alpha′-Ag₃In [Pm-3m, No. 221], strained +5.4% in shear between [110] and [001] by DFT (r2SCAN) → lowest optical-branch frequency at the BZ center (negative for an imaginary mode) 84.13 cm⁻¹
B₆P [R-3m, No. 166], under an applied pressure of 10 GPa by DFT-LDA → conduction-band effective mass 0.37 mₑ
MoVB₄ [P6/mmm, No. 191] by r²SCAN+SOC → theoretical E_g 0.0 eV
Au5Li [P4/mmm] by SOGGA → theoretical E_g 0.0 eV